Simulation summary

When [Zn(C<sub>2</sub>H<sub>4</sub>NO<sub>2</sub>)<sub>2</sub>(H<sub>2</sub>O)<sub>2</sub>](aq) (octahedral, singlet, ligand bound by 2 amine N and 2 carboxyl O; ligand, in any protonation state: glycinate) is calculated with ωB97M-V/SMD//B3LYP-D4 with no outer waters, the Wiberg index of the zinc–amine nitrogen bond is 0.16, the Zn–O(carboxy) WBI is 0.11 and the Zn–O(H2O) WBI is 0.08.